transition-state theory on ωB97M-V//r2SCAN+rVV10 gives the reaction O-H* + MoO2Cl2 → O-MoO2Cl* + HCl at a full inhibitor layer of butylsilane (bound by SiH3(nBu) + H* → SiC4H11* + H2; 2.7 per nm²) on amorphous Al2O3 with 7.2 OH per nm² (1.11 nm² cell, gas at 10 Pa) (remark: not checked against measurements; one patch of a glass that a learned potential made; the slab has a lower form; with estimated vibrations) an Arrhenius activation energy of the reaction from the adsorbed state at 400 °C of 0.46 eV, a log10 k_fwd (k_fwd in s⁻¹, adsorbed reactant) at 400 °C of 9.8, a base-10 logarithm of the reverse rate coefficient in s⁻¹ at 400 °C of 9.7, an Arrhenius-form activation energy for release of the gaseous product from the surface at 400 °C of 0.44 eV, a log10(k_des/s⁻¹) of the gaseous product at 400 °C of 12.7 and a log10 of the reaction probability per surface collision at 400 °C of -2.2.

transition-state theory on optB88-vdW//r2SCAN+rVV10 gives the reaction HfCp(NMe2)3 → C11H22HfN3* + H* (by C-H scission; HfCp(NMe2)3 = (cyclopentadienyl)tris(dimethylamido)hafnium) at a full inhibitor layer of butanethiol (bound by BuSH → C4H9S* + ½ H2; 6.1 per nm²) on clean (110) surface of tungsten (at a gas pressure of 10 Pa, in a 1.48 nm² simulation cell) (remark: not checked against measurements; from a constrained structure, not a true saddle; with estimated vibrations) an Arrhenius activation energy of the reaction from the adsorbed state at 250 °C of 8.62 eV, a log10 k_fwd (k_fwd in s⁻¹, adsorbed reactant) at 250 °C of -74.9 and a log10 of the reaction probability per surface collision at 250 °C of -88.1.

transition-state theory on optB88-vdW//r2SCAN+rVV10 gives the reaction Mo(NtBu)2(NMe2)* + H2 → MoH(NtBu)(NHtBu)(NMe2)* on wurtzite CoO(0001) with 5.7 bridging OH per nm² (a model of cobalt's native oxide), carrying the product of O-H* + Mo(NtBu)2(NMe2)2 → O-Mo(NtBu)2(NMe2)* + HNMe2 (1.40 nm² cell, gas at 10 Pa) (remark: not checked against measurements; the reference surface relaxed to a lower form; this method nearly closes the oxide's gap) an Arrhenius activation energy of the reaction from the adsorbed state at 250 °C of 1.12 eV, a log10 k_fwd (k_fwd in s⁻¹, adsorbed reactant) at 250 °C of -1.1, a base-10 logarithm of the reverse rate coefficient in s⁻¹ at 250 °C of 2.7 and a log10 of the forward rate per site in s⁻¹ at 250 °C, ignoring the reverse reaction of -8.1.

transition-state theory on rev-vdW-DF2//r2SCAN+rVV10 gives the reaction Ru(tmm)(CO)3 → Ru(tmm)(CO)2* + CO* (Ru(tmm)(CO)3 = tricarbonyl(trimethylenemethane)ruthenium) at a full inhibitor layer of 3-hexyne (bound by hexyne → C6H9* + ½ H2; 3.0 per nm²) on clean (111) surface of platinum (at a gas pressure of 10 Pa, in a 1.67 nm² simulation cell) (remark: not checked against measurements; a higher saddle may lie on the way; a surface atom is drawn up, over an unknown barrier; an unconfirmed saddle; the inhibitors move aside, over an unknown barrier; with estimated vibrations) an Arrhenius activation energy of the reaction from the adsorbed state at 250 °C of 2.77 eV, a log10 k_fwd (k_fwd in s⁻¹, adsorbed reactant) at 250 °C of -14.9, a base-10 logarithm of the reverse rate coefficient in s⁻¹ at 250 °C of 3.3 and a log10 of the forward rate per site in s⁻¹ at 250 °C, ignoring the reverse reaction of -24.2.

transition-state theory on rev-vdW-DF2//r2SCAN+rVV10 predicts that the reaction [C4H9S]* + Ru(chd)(CO)3 → [C4H9S]Ru(chd)(CO)2* + CO (Ru(chd)(CO)3 = tricarbonyl(1,3-cyclohexadiene)ruthenium) at a full inhibitor layer of butanethiol (bound by BuSH → C4H9S* + ½ H2; 6.1 per nm²), less one molecule per cell, on clean (111) surface of copper (at a gas pressure of 10 Pa, in a 1.48 nm² simulation cell) (remark: not checked against measurements; from a constrained structure, not a true saddle; with estimated vibrations) has an Arrhenius activation energy of the reaction from the adsorbed state at 250 °C of 3.35 eV, a log10 k_fwd (k_fwd in s⁻¹, adsorbed reactant) at 250 °C of -19.8 and a log10 of the reaction probability per surface collision at 250 °C of -34.1.

transition-state theory on optB88-vdW//r2SCAN+rVV10 gives the reaction MoO2Cl2 → MoOCl2* + O* at a full inhibitor layer of butylphosphonic acid (bound by BuPO3H2 → PC4H10O3* + ½ H2; 5.4 per nm²) on clean (0001) surface of cobalt (at a gas pressure of 10 Pa, in a 1.47 nm² simulation cell) (remark: not checked against measurements; a higher saddle may lie on the way; an unconfirmed saddle; the inhibitors move aside, over an unknown barrier; the top may be a constrained point on the way into the layer; with estimated vibrations) an Arrhenius activation energy of the reaction from the adsorbed state at 400 °C of 4.48 eV, a log10 k_fwd (k_fwd in s⁻¹, adsorbed reactant) at 400 °C of -21.1, a base-10 logarithm of the reverse rate coefficient in s⁻¹ at 400 °C of -3.8 and a log10 of the forward rate per site in s⁻¹ at 400 °C, ignoring the reverse reaction of -30.7.

transition-state theory on r2SCAN+rVV10 gives the reaction Hf(NEtMe)4 → C12H31HfN4* + H* (by C-H scission; Hf(NEtMe)4 = tetrakis(ethylmethylamido)hafnium) on NiSi(010) without adsorbates, in the Pnma convention that takes b as the shortest axis (at a gas pressure of 10 Pa, in a 2.26 nm² simulation cell) (remark: this method missed its lab check on sticking probabilities; the slab has a lower form; with estimated vibrations) an Arrhenius activation energy of the reaction from the adsorbed state at 250 °C of 1.04 eV, a log10 A (s⁻¹), reaction from the adsorbed state, 250 °C of 13.2, a log10 k_fwd (k_fwd in s⁻¹, adsorbed reactant) at 250 °C of 3.2, a base-10 logarithm of the reverse rate coefficient in s⁻¹ at 250 °C of 8.7 and a log10 of the reaction probability per surface collision at 250 °C of 0.0.

transition-state theory on optB88-vdW//r2SCAN+rVV10 gives the reaction AlCl3 → AlCl* + Cl* + Cl* at a full inhibitor layer of butanethiol (bound by BuSH → C4H9S* + ½ H2; 5.9 per nm²) on clean (110) surface of molybdenum (at a gas pressure of 10 Pa, in a 1.54 nm² simulation cell) (remark: not checked against measurements; from a constrained structure, not a true saddle; the inhibitors move aside, over an unknown barrier; the top may be a constrained point on the way into the layer; with estimated vibrations) an Arrhenius activation energy of the reaction from the adsorbed state at 250 °C of 2.45 eV, a log10 k_fwd (k_fwd in s⁻¹, adsorbed reactant) at 250 °C of -10.9, a base-10 logarithm of the reverse rate coefficient in s⁻¹ at 250 °C of 0.0 and a log10 of the forward rate per site in s⁻¹ at 250 °C, ignoring the reverse reaction of -18.5.

transition-state theory on optB88-vdW//r2SCAN+rVV10 predicts that the reaction Ge-H* + RuO4 → Ge-(RuO4·H)* on OH/H-terminated Si0.5Ge0.5(100) (Si-OH and Ge-H on every dimer, alternating from side to side along the row) (at a gas pressure of 10 Pa, in a 1.22 nm² simulation cell) (remark: r2SCAN+rVV10 missed its lab check on sticking probabilities; a lower, reacted state exists; an electron probably moves on adsorption; its electronic state is in doubt; one random arrangement of the alloy) has an Arrhenius activation energy of the reaction from the adsorbed state at 250 °C of 0.08 eV and a log10 k_fwd (k_fwd in s⁻¹, adsorbed reactant) at 250 °C of 11.3.

transition-state theory on HSE06-D3(BJ)//r2SCAN+rVV10 gives the reaction O-H* + Hf(MeCp)2Me(OMe) → O-Hf(MeCp)2(OMe)* + CH4 (Hf(MeCp)2Me(OMe) = methoxo(methyl)bis(methylcyclopentadienyl)hafnium) on OH-terminated 4H-SiC(0001) (one OH per surface Si atom) (at a gas pressure of 10 Pa, in a 0.98 nm² simulation cell) (remark: r2SCAN+rVV10 missed its lab check on sticking probabilities; on the hexagonally stacked one of this polytype's two terraces; the saddle may be that of another motion) an Arrhenius activation energy of the reaction from the adsorbed state at 250 °C of 1.28 eV, a log10 k_fwd (k_fwd in s⁻¹, adsorbed reactant) at 250 °C of -2.0, a base-10 logarithm of the reverse rate coefficient in s⁻¹ at 250 °C of -5.1 and a log10 of the reaction probability per surface collision at 250 °C of -13.3.

transition-state theory on optB88-vdW//r2SCAN+rVV10 gives the reaction Ru(tmm)(CO)3 → Ru(tmm)(CO)2* + CO* (Ru(tmm)(CO)3 = tricarbonyl(trimethylenemethane)ruthenium) at a full inhibitor layer of diethyl sulfide (bound by Et2S → C2H5S* + C2H5*; 2.5 per nm²) on clean (0001) surface of ruthenium (at a gas pressure of 10 Pa, in a 1.57 nm² simulation cell) (remark: not checked against measurements; from a constrained structure, not a true saddle; the inhibitors move aside, over an unknown barrier; the top may be a constrained point on the way into the layer; with estimated vibrations) an Arrhenius activation energy of the reaction from the adsorbed state at 250 °C of 1.11 eV, a log10 k_fwd (k_fwd in s⁻¹, adsorbed reactant) at 250 °C of 2.1, a base-10 logarithm of the reverse rate coefficient in s⁻¹ at 250 °C of -5.2 and a log10 of the reaction probability per surface collision at 250 °C of -8.5.

transition-state theory on ωB97M-V//r2SCAN+rVV10 predicts that the reaction N-H* + Ru(tmm)(CO)3 → N-Ru(CO)3(tmm·H)* (Ru(tmm)(CO)3 = tricarbonyl(trimethylenemethane)ruthenium) on NH2- and H-passivated Si(100)-(2×1) with one of each on every dimer and the NH2 groups lined up on a single side of the row (at a gas pressure of 10 Pa, in a 1.18 nm² simulation cell) (remark: r2SCAN+rVV10 missed its lab check on sticking probabilities; the saddle may be that of another motion; with estimated vibrations) has an Arrhenius activation energy of the reaction from the adsorbed state at 250 °C of 1.26 eV, a log10 k_fwd (k_fwd in s⁻¹, adsorbed reactant) at 250 °C of -0.4, a base-10 logarithm of the reverse rate coefficient in s⁻¹ at 250 °C of 4.7 and a log10 of the forward rate per site in s⁻¹ at 250 °C, ignoring the reverse reaction of -9.1.

transition-state theory on r2SCAN+rVV10 predicts that the reaction Ru(dmbd)(CO)3 → C9H9O3Ru* + H* (by C-H scission; Ru(dmbd)(CO)3 = tricarbonyl(2,3-dimethylbutadiene)ruthenium) on bare WC(0001), ending in W (0.88 nm² cell, gas at 10 Pa) (remark: this method missed its lab check on sticking probabilities; a lower path may exist; crowded by its periodic images; with estimated vibrations) has an Arrhenius activation energy of the reaction from the adsorbed state at 250 °C of 0.70 eV, a log10 A (s⁻¹), reaction from the adsorbed state, 250 °C of 13.3, a log10 k_fwd (k_fwd in s⁻¹, adsorbed reactant) at 250 °C of 6.5, a base-10 logarithm of the reverse rate coefficient in s⁻¹ at 250 °C of -2.9 and a log10 of the reaction probability per surface collision at 250 °C of 0.0.

transition-state theory on optB88-vdW//r2SCAN+rVV10 predicts that the reaction O-H* + Hf(MeCp)2Me(OMe) → O-Hf(MeCp)2(OMe)* + CH4 (Hf(MeCp)2Me(OMe) = methoxo(methyl)bis(methylcyclopentadienyl)hafnium) on TiN(111) terminated by a full O overlayer where the next N plane would sit, with one H per three O (at a gas pressure of 10 Pa, in a 1.62 nm² simulation cell) (remark: r2SCAN+rVV10 missed its lab check on sticking probabilities; a lower path may exist) has an Arrhenius activation energy of the reaction from the adsorbed state at 250 °C of 0.90 eV, a log10 k_fwd (k_fwd in s⁻¹, adsorbed reactant) at 250 °C of 3.7, a base-10 logarithm of the reverse rate coefficient in s⁻¹ at 250 °C of -5.1 and a log10 of the reaction probability per surface collision at 250 °C of -3.7.

transition-state theory on r2SCAN+rVV10 gives the reaction Ge-H* + PH2(tBu) → Ge-PH(tBu)* + H2 (PH2(tBu) = (tert-butyl)phosphine) on Ge(100) (2×1) reconstructed surface with every dimer atom capped by one H (at a gas pressure of 10 Pa, in a 1.28 nm² simulation cell) (remark: this method missed its lab check on sticking probabilities; with estimated vibrations) an Arrhenius activation energy of the reaction from the adsorbed state at 250 °C of 1.78 eV, a log10 A (s⁻¹), reaction from the adsorbed state, 250 °C of 11.9, a log10 k_fwd (k_fwd in s⁻¹, adsorbed reactant) at 250 °C of -5.2, a base-10 logarithm of the reverse rate coefficient in s⁻¹ at 250 °C of -6.2 and a log10 of the reaction probability per surface collision at 250 °C of -19.2.

transition-state theory on rev-vdW-DF2//r2SCAN+rVV10 gives the reaction MoO2(acac)* + H2 → MoHO2* + Hacac on amorphous WO3 with 4.1 OH per nm² (a model of tungsten's native oxide), carrying the product of MoO2(acac)2 → MoO2(acac)* + acac* (1.46 nm² cell, gas at 10 Pa) (remark: not checked against measurements; one patch of a glass that a learned potential made; the precursor's own reaction is doubtful) an Arrhenius activation energy of the reaction from the adsorbed state at 250 °C of 1.08 eV, a log10 k_fwd (k_fwd in s⁻¹, adsorbed reactant) at 250 °C of -0.3, a base-10 logarithm of the reverse rate coefficient in s⁻¹ at 250 °C of 12.2 and a log10 of the reaction probability per surface collision at 250 °C of -13.0.